Crystal, Symmetry, Case, Functional, Remark, Result
gas-phase reaction CoH(PF3)4 → CoH(PF3)3 + PF3, -, -, optB88-vdW//PBE0-D3(BJ), the same calculation in ωB97M-V missed its lab check, "heat of reaction, ΔH, at 298 K 174.0 kJ/mol"
4H-SiC, "P6_3mc, #186", "Au interstitial, with the pure elements as reservoirs", r²SCAN with HSE06 band edges, a lower state may be missing; not checked against measurements, defect formation energy at mid-gap 9.89 eV; favoured charge state with the Fermi energy at the middle of the band gap 1 e